| Crystal | Functional | √⟨u²⟩ per Cartesian component for Y at 0 K [Å] | √⟨u²⟩ per Cartesian component for Cu at 0 K [Å] | √⟨u²⟩ per Cartesian component for Fe at 0 K [Å] | √⟨u²⟩ per Cartesian component for O at 0 K [Å] |
|---|---|---|---|---|---|
| A-site-ordered perovskite YCu₃Fe₄O₁₂ | r2SCAN+U | 0.042 | 0.036 | 0.038 | 0.054 |